First-principles data

## trigonal TaV₃C₂N₂ [P3m1, #156]
PET-OMAD-S (machine-learned potential) results
shear modulus (Hill average): 204.7 GPa
Young's modulus (Hill average): 502.6 GPa
elastic constant C11: 523.6 GPa
elastic constant C12: 128.8 GPa
elastic constant C13: 211.6 GPa
elastic constant C33: 656.4 GPa

## tetragonal Rb₃K₂AgO₂Te [P4̄m2, #115]
PBEsol results
shear modulus (Hill average): 10.04 GPa
Young's modulus (Hill average): 26.24 GPa
highest zone-centre vibration of the computed cell: 530.5 cm⁻¹
energy of mixing from Rb5AgO2Te and K5AgO2Te in the P4/mmm structure: 5.618 meV/atom
Poisson's ratio (Hill average): 0.306
longitudinal speed of sound in a polycrystal: 3.203 km/s

## tetragonal Na₂InGaSe₄ [I4̄, #82]
PET-OMAD-S (machine-learned potential) results
shear modulus (Hill average): 6.39 GPa
Young's modulus (Hill average): 17.69 GPa
elastic constant C11: 53.29 GPa
elastic constant C12: 24.00 GPa
elastic constant C13: 24.56 GPa
elastic constant C33: 21.55 GPa

## trigonal B₆P₂AsSb₃ [P3m1, #156]
PBEsol results
shear modulus (Hill average): 101.7 GPa
Young's modulus (Hill average): 240.1 GPa
elastic constant C11: 264.5 GPa
elastic constant C12: 69.56 GPa
elastic constant C13: 30.54 GPa
elastic constant C33: 340.1 GPa

## KMg4Bi3 [P4/mmm]
PET-MAD-S 1.6+D3(BJ) (machine-learned potential) results
shear modulus (Hill average): 12.60 GPa
Young's modulus (Hill average): 31.99 GPa
elastic constant C11: 58.39 GPa
elastic constant C12: 7.25 GPa
elastic constant C13: 10.03 GPa
elastic constant C33: 39.07 GPa

## orthorhombic MgZnLa₄N₄ [Cmmm, #65]
PET-OMAD-S (machine-learned potential) results
shear modulus (Hill average): 34.78 GPa
Young's modulus (Hill average): 93.37 GPa
highest zone-centre vibration of the computed cell: 448.1 cm⁻¹
Poisson's ratio (Hill average): 0.342
longitudinal speed of sound in a polycrystal: 4.794 km/s
transverse speed of sound in a polycrystal: 2.347 km/s

## Ag2CdSiSeTe3 [Cm]
PBEsol results
shear modulus (Hill average): 14.88 GPa
Young's modulus (Hill average): 40.45 GPa
Poisson's ratio (Hill average): 0.359
longitudinal speed of sound in a polycrystal: 3.404 km/s
transverse speed of sound in a polycrystal: 1.594 km/s

## orthorhombic Ca₂Zn₄Al₃Ga [C222, #21]
PET-OMAD-S (machine-learned potential) results
shear modulus (Hill average): 37.91 GPa
Young's modulus (Hill average): 94.64 GPa
highest zone-centre vibration of the computed cell: 297.8 cm⁻¹
energy of mixing from CaZn2Al2 and CaZn2Ga2 in the I4/mmm structure: -1.806 meV/atom
Poisson's ratio (Hill average): 0.248
longitudinal speed of sound in a polycrystal: 5.066 km/s

## rhombohedral CdZn₃S₂Te₂ [R3m, #160]
Stillinger-Weber (force field) results
shear modulus (Hill average): 30.90 GPa
Young's modulus (Hill average): 82.80 GPa
elastic constant C11: 147.9 GPa
elastic constant C12: 73.69 GPa
elastic constant C13: 56.63 GPa
elastic constant C33: 115.4 GPa

## monoclinic Nb₂V₂CN₃ [Pm, #6]
PET-MAD-S 1.6 (machine-learned potential) results
shear modulus (Hill average): 114.4 GPa
Young's modulus (Hill average): 299.7 GPa
Poisson's ratio (Hill average): 0.310
longitudinal speed of sound in a polycrystal: 7.622 km/s
transverse speed of sound in a polycrystal: 3.996 km/s
elastic Debye temperature: 619.6 K

## YInN2 [Pmn21]
PET-MAD-S 1.6 (machine-learned potential) results
shear modulus (Hill average): 37.63 GPa
Young's modulus (Hill average): 102.3 GPa
Poisson's ratio (Hill average): 0.359
longitudinal speed of sound in a polycrystal: 5.493 km/s
transverse speed of sound in a polycrystal: 2.576 km/s
elastic Debye temperature: 336.0 K

## orthorhombic Ca₂Pt₂CoNiP₄ [C222, #21]
PET-OMat-S (machine-learned potential) results
shear modulus (Hill average): 47.71 GPa
Young's modulus (Hill average): 125.8 GPa
Poisson's ratio (Hill average): 0.318
longitudinal speed of sound in a polycrystal: 4.882 km/s
transverse speed of sound in a polycrystal: 2.520 km/s
elastic Debye temperature: 335.2 K

## trigonal CdZn₂Se₂Te [P3m1, #156]
PET-OMAD-S (machine-learned potential) results
shear modulus (Hill average): 20.27 GPa
Young's modulus (Hill average): 53.69 GPa
elastic constant C11: 77.20 GPa
elastic constant C12: 36.00 GPa
elastic constant C13: 33.18 GPa
elastic constant C33: 102.6 GPa

## Hf2ZrCN2 [I4/mmm]
PET-OMAD-S (machine-learned potential) results
shear modulus (Hill average): 160.6 GPa
Young's modulus (Hill average): 395.1 GPa
elastic constant C11: 447.9 GPa
elastic constant C12: 192.4 GPa
elastic constant C13: 97.63 GPa
elastic constant C33: 526.1 GPa

## Ag2ZnGeTe4 [I-42m]
PET-OMat-S (machine-learned potential) results
shear modulus (Hill average): 15.38 GPa
Young's modulus (Hill average): 40.83 GPa
elastic constant C11: 51.66 GPa
elastic constant C12: 32.12 GPa
elastic constant C13: 33.62 GPa
elastic constant C33: 53.31 GPa

## WMo3C4 [P-6m2]
PET-OMAD-S (machine-learned potential) results
shear modulus (Hill average): 221.7 GPa
Young's modulus (Hill average): 544.4 GPa
elastic constant C11: 578.6 GPa
elastic constant C12: 173.6 GPa
elastic constant C13: 187.0 GPa
elastic constant C33: 778.6 GPa